Simulation summary

With DFT-PBEsol, we obtain for the (100) surface of Mo5Ag (P2/m) (8.0 Å film) a work function of 4.1 eV.

Calculations on a (110) film of Co2Pt2NiAl (about 8 Å thick, with Cu for the outermost Al) with DFT (r2SCAN) yield a work function of 5.0 eV.

With DFT (r2SCAN), we obtain for the (001) face of tetragonal Mn2Ge (I4/mmm, #139) (18.4 Å thin film) (remark: doubtful) a work function of 4.3 eV.

With HISS+SOC, we obtain for the (0001) face of trigonal Rh2Pd (P-3m1, #164) (13.2 Å thin film) a work function of 4.9 eV.

Calculations on the (101) surface of TaIr4Al5 (P4/mmm) (8.7 Å film) with DFT-PBEsol yield a work function of 4.3 eV.

Calculations on the (110) surface of TaMo2 (P4/mmm) (4.5 Å film) with vdW-DF3-opt1 yield a work function of 4.7 eV.

Calculations on the (110) surface of MgPdAuZn (F-43m) (13.3 Å film) with r2SCAN+SOC yield a work function of 4.4 eV.

Calculations on the (010) surface of Ag2CuAl2 (Imm2) (7.5 Å film) with DFT (r2SCAN) yield a work function of 4.2 eV.

With DFT-PBEsol, we obtain for the (100) surface of Zr2Co2Al (P4/mbm) (3.4 Å film) a work function of 3.3 eV.

Calculations on the (10-11) face of rhombohedral Ti2Cr2C3 (R-3m, #166) (7.6 Å thin film) with DFT (r2SCAN) (remark: doubtful) yield a work function of 4.5 eV.

With DFT-PBEsol, we obtain for the (10-10) face of hexagonal LuPtSn (P-62m, #189) (19.1 Å thin film) a work function of 3.7 eV.

With hybrid DFT (HSE06), we obtain for the (001) surface of ScPd4As2 (P42/mnm) (4.0 Å film) a work function of 4.8 eV.

Calculations on the (100) surface of CoSn4 (P4/nbm) (6.2 Å film) with r2SCAN+rVV10 yield a work function of 4.5 eV.

Calculations on the (100) surface of Ca2MgPd2 (Immm) (6.5 Å film) with DFT-PBEsol yield a work function of 3.5 eV.

With DFT-PBEsol, we obtain for the (110) face of monoclinic CaP3 (C2/m, #12) (10.6 Å thin film) a work function of 4.0 eV.

With MS0, we obtain for a (100) film of TaV5C4 (about 12 Å thick (on the ordered crystal's own axes), with W for the outermost V) a work function of 4.4 eV.